DFT results

orthorhombic Ta$_4$Ga$_2$N (Pbam), (100)-oriented surface, 10.8 Å film by HSE06 -> work function Φ 4.4 eV